First-principles data

the first transition state in the aqueous cleavage of the Si-N bond of Si(NH2)(OH)2-N(SiH3)2 (a cluster model of silicon nitride) by HF2⁻ (3 further explicit waters, etchant at 1 mol/L, associative path; at this point: Si-F forms) was studied in B3LYP-D4/C-PCM, where its Si-N bond distance (bond to the leaving group) equals 1.714 Å, its imag. freq. (abs. value) equals 167 cm⁻¹, its r(Si–F, forming) equals 2.381 Å and its attack angle relative to the bond to the leaving group equals 89 degrees. Within r²SCAN+rVV10, ZrO2:Ge (3.12 cat%) in the monoclinic P21/c phase (σ = 0, single SQS configuration, Zr31GeO64) (remark: not checked against measurements) is found to have a short lattice constant of the pseudocubic cell of 5.126 Å, an intermediate-length cell edge in the pseudocubic setting of 5.199 Å and a longest pseudocubic lattice parameter of 5.317 Å. Within r²SCAN on r²SCAN+rVV10 geometries, a C atom (in C8H10O2Ru; bonded to 3 H and C; one of 2 alike) of the adsorbed product of the step Ru(dmbd)(CO)3 → Ru(dmbd)(CO)2* + CO (dmbd = 2,3-dimethylbutadiene) on Si3N4(0001) (β phase, NH2: 6.0 nm⁻², NH: 6.0 nm⁻²) (surface concentration Γ = 0.67 nm⁻²) (remark: the product may have lower forms) is found to have an atoms-in-molecules (AIM) charge on C in the ground state of 0.03 e, a net Bader charge of the core-ionized carbon atom, core-hole charge included of -1.10 e, a Bader electrons gained by the adsorbate upon core-hole creation (overestimates the charge transfer) of 0.10 and a range of initial-state C 1s core-level shifts among like atoms (max − min) of 0.11 eV. Within r²SCAN+rVV10, orthorhombic antipolar HfO2 (space group No. 61, Pbca) containing cerium on 6.25% of its cation sites (in-plane lattice fixed to the polar phase's (001) plane at -2% biaxial strain, most stable orientation of this phase, one Hf30Ce2O64 special quasirandom structure) (remark: not checked against measurements) is found to have a short lattice constant of the pseudocubic cell of 4.945 Å, an intermediate-length cell edge in the pseudocubic setting of 5.147 Å and a longest pseudocubic lattice parameter of 5.247 Å.